SiOCH model surface of methylated a-SiO$_{2}$ (2.8 Si-CH$_{3}$/nm², 1.4 OH/nm²), reaction OH* + toluidine → C7H8N* + H2O (toluidine = p-toluidine), 1.45 nm² supercell
functional: optB88-vdW//r²SCAN+rVV10
remark: r2SCAN+rVV10 missed its lab check on barriers; one patch of a glass that a learned potential made; the slab may have a lower form
transition-state energy relative to the adsorbed state: 2.00 eV
transition-state level, with the zero of energy at the separated reactants: 0.73 eV

a-Al$_{2}$O$_{3}$ (7.2 OH/nm²), reaction C4H12NSi* + H2 → C4H13NSi + H* at a full inhibitor layer of bis(dimethylamino)dimethylsilane (bound by SiMe2(NMe2)2 + H* → SiC4H12N* + C2H7N; 1.8 per nm²), 1.11 nm² supercell
functional: optB88-vdW//r²SCAN+rVV10
remark: r2SCAN+rVV10 missed its lab check on layers' densities and losses; one patch of a glass that a learned potential made; the slab has a lower form
transition-state energy relative to the adsorbed state: 2.63 eV
transition-state level, with the zero of energy at the separated reactants: 2.51 eV
ΔE, separated reactants → adsorbed products: 1.44 eV
reaction energy from the separated reactants to the separated products: 2.34 eV
ΔE$_{rxn}$ (separated reactants → separated products, surface annealed): 2.17 eV
reaction energy for desorption of the gaseous product: 0.90 eV

β-Si$_{3}$N$_{4}$(0001) with surface group densities of 6.0 nm⁻² for OH and 6.0 nm⁻² for NH, etch step (*N)2(*NH)SiF + HF(g) + H2O(g) → (*N)2SiF2···*NH2 + H2O(g) (HF adding across the Si-N back bond (to *NH), with H2O as the proton's relay), 1.50 nm² surface cell
functional: RPBE//r²SCAN+rVV10
remark: r2SCAN+rVV10 missed its lab check on barriers; a higher saddle may lie on the way; a lower path may exist; the surface is metastable, as it has a lower form
ΔE‡ relative to the adsorbed reactants: 2.40 eV
transition-state energy minus the sum of the isolated reactant energies: 1.80 eV
reverse activation barrier with respect to the adsorbed final state: 0.90 eV

a-TiO$_{2}$ (4.1 OH/nm²), reaction EtOH → OEt* + H* (by O-H scission; EtOH = ethanol), 1.46 nm² supercell
functional: HSE06-D3(BJ)//r²SCAN+rVV10
remark: r2SCAN+rVV10 missed its lab check on barriers; one patch of a glass that a learned potential made; the saddle may be that of another motion
transition-state energy relative to the adsorbed state: 0.64 eV
transition-state level, with the zero of energy at the separated reactants: -0.54 eV

otherwise Cl-terminated Si(001)-(2×1) with rebonded SB steps, reaction CH3* + H* → CH4(g) (recombinative desorption) at two neighbouring rebonded atoms at a step's foot (Si-CH3 and Ge-H), 4.73 nm² surface cell
functional: HSE06-D3(BJ)//r²SCAN+rVV10 with a CCSD(T) cluster correction
remark: r2SCAN+rVV10 missed its lab check on barriers
reaction barrier: 2.95 eV
E$_{b}$,rev referenced to the adsorbed products: 1.14 eV

otherwise hydrogen-terminated Si(001) 2x1 surface, reaction SiH3CH3(g) → SiH2CH3* + H* (dissociative adsorption) at the two atoms of one dimer (bare Si and bare Si), 2.36 nm² surface cell
functional: RPBE//r²SCAN+rVV10
remark: r2SCAN+rVV10 missed its lab check on barriers
forward reaction barrier from the adsorbed state: 0.31 eV
ΔE‡ measured from the infinitely separated reactants: 0.32 eV
energy barrier of the reverse step: 2.03 eV

Ru(0001), with a quarter layer of O in hcp hollows (2×2), reaction WF6 → WF5* + F* (dissociative adsorption), 1.01 nm² cell
functional: r²SCAN+rVV10
remark: this method missed its lab check on barriers; the saddle covers only part of the step
activation barrier relative to an intermediate: 0.29 eV
ΔE‡ measured from the infinitely separated reactants: -0.95 eV
energy barrier of the reverse step: 0.07 eV
effective energy barrier (largest climb from any state to any later state on the path): 0.29 eV

non-crystalline Nb$_{2}$O$_{5}$, reaction Nb-O + H2O → Nb-OH + H-O of one molecule with one Nb-O bond, one representative site, d(Nb–O) = 2 Å, ∠Nb–O–Nb = 163°, attacked Nb bound to 6 O, leaving O to 2 Nb
functional: PBE0-D3(BJ) on r²SCAN+rVV10 geometries
remark: barely checked against measurements; a learned potential made the glass; other bonds change too; probably about 0.2 eV too low, to judge by coupled cluster on molecules; the search is unsure in glasses with a metal; includes the molecule's move from another atom, where it may react more easily; the attacked bond doesn't fully break
activation barrier ΔE‡ referenced to the molecule's most stable precursor state at the bond: 1.36 eV

GaN(10-10), with one F on each top Ga and one H on each top N, etch step *GaF + *N + HF(g) + H2O(g) → *GaF-F + *N-H + H2O(g) (HF splitting its H-F bond over GaF and N, with H2O as the proton's relay), 0.99 nm² surface cell
functional: r²SCAN+rVV10
remark: not checked against measurements
intrinsic barrier from the adsorbed state: 2.21 eV
relative energy of the transition state, with the separated reactants as zero: 0.86 eV
reverse barrier height referenced to the adsorbed products: 0.13 eV

non-crystalline HfO$_{2}$, reaction Hf-O + H2O → Hf-OH + H-O of one molecule with one Hf-O bond, for one 2.2 Å Hf–O linkage taken as typical, its attacked Hf having 6 bonds to O and its outgoing O bridging 4 Hf at 99°, 102° and 105° to the linkage
functional: PBE0-D3(BJ) on r²SCAN+rVV10 geometries
remark: barely checked against measurements; a learned potential made the glass; other bonds change too; probably about 0.2 eV too low, to judge by coupled cluster on molecules; the search is unsure in glasses with a metal; includes the molecule's move from another atom, where it may react more easily; the attacked bond doesn't fully break; a higher saddle may lie on the way
activation barrier ΔE‡ referenced to the molecule's most stable precursor state at the bond: 3.12 eV

clean molybdenum (110) surface, reaction N2H4 → NH2* + NH2* (dissociative adsorption), 1.12 nm² surface cell
functional: RPBE//r²SCAN+rVV10
remark: r2SCAN+rVV10 missed its lab check on barriers
forward reaction barrier from the adsorbed state: 0.28 eV
ΔE‡ measured from the infinitely separated reactants: -0.64 eV
energy barrier of the reverse step: 2.79 eV

bare TiN(100), reaction [C6H6N]* + Ru(dmbd)(CO)3 → [C6H6N]Ru(dmbd)(CO)2* + CO (Ru(dmbd)(CO)3 = tricarbonyl(2,3-dimethylbutadiene)ruthenium) at a full inhibitor layer of aniline (bound by aniline → C6H6N* + ½ H2; 4.5 per nm²), 1.78 nm² cell
functional: r²SCAN+rVV10
remark: not checked against measurements; from a constrained structure, not a true saddle; its electronic state is in doubt
transition-state energy relative to the adsorbed state: 4.79 eV